Calculated properties

SrZn2O3 in Immm | a model fitted to full electron-phonon transport (PBEsol, on bands fitted to HSE06's) | peak n-type power factor (PF): 2 μW/(cm K²)
ZnBeO2 in I-42d | a model fitted to full electron-phonon transport (PBEsol, on bands fitted to HSE06's) | peak n-type power factor (PF): 5 μW/(cm K²)
monoclinic Ag2CdSiSeS3 in Cm | a model fitted to full electron-phonon transport (PBEsol, on bands fitted to HSE06's, with spin-orbit coupling) | peak n-type power factor (PF): 5.1 μW/(cm K²)
tetragonal NaCd2InTe4 in I-42m | a model fitted to full electron-phonon transport (PBEsol, on bands fitted to HSE06's, with spin-orbit coupling) | peak n-type power factor (PF): 7.2 μW/(cm K²)
ZrCuSiAs-type LaZnAsO | a model fitted to full electron-phonon transport (PBEsol, on bands fitted to HSE06's) | peak n-type power factor (PF): 4 μW/(cm K²)
tetragonal Hg2CdZnS4 in I-42m | a model fitted to full electron-phonon transport (PBEsol, on bands fitted to HSE06's, with spin-orbit coupling) | peak n-type power factor (PF): 5.1 μW/(cm K²)
tetragonal AgMg2InTe4 in I-42m | a model fitted to full electron-phonon transport (PBEsol, on bands fitted to HSE06's, with spin-orbit coupling) | peak n-type power factor (PF): 7.2 μW/(cm K²)